{"compound": "WCrCN", "space_group": "No. 156", "system": "(11-20) surface plane, film thickness 4.2 Å", "method": "SCAN+rVV10", "remark": "doubtful", "electron work function [eV]": 4.48}
{"compound": "LaAg2Sn2", "space_group": "P4/nmm", "method": "BEEF-vdW", "ΔEf [eV/atom]": -0.37}
{"compound": "Cu2GeSeTe2", "space_group": "Cmc21", "system": "neutral Se vacancy, 36-atom cell, from the pure elements", "method": "r2SCAN+SOC", "remark": "doubtful: it includes the strain energy of another functional's geometry", "formation enthalpy [eV]": 1.49}
{"compound": "LaNiO3", "space_group": "R-3c", "method": "r2SCAN+rVV10", "DOS near EF (about ±0.4 eV) [states/eV per atom]": 0.117, "degree of spin polarisation around EF [%]": 90.92, "largest local spin magnetic moment μ_spin [Bohr magnetons]": 1.008}
{"compound": "Pt2Mo", "space_group": "No. 71", "system": "(100) surface plane, film thickness 5.5 Å", "method": "HSEsol+SOC", "electron work function [eV]": 5.20}
{"compound": "Al2PtCo", "space_group": "No. 123", "method": "BLYP", "remark": "doubtful: the cell and its end members may not have kept one structure", "excess enthalpy over a mechanical mixture of Pm-3m CoAl and Pm-3m PtAl [meV/atom]": 23.04}
{"compound": "Cd6SSe4Te", "space_group": "No. 1", "method": "TASK", "calculated maximum gap around the Fermi energy [eV]": 1.943, "calculated electronic gap between occupied and empty levels [eV]": 1.943}
{"compound": "In8Mg", "space_group": "No. 139", "system": "(001) surface plane, film thickness 7.3 Å", "method": "BEEF-vdW", "γ_surf [J m-2]": 0.33}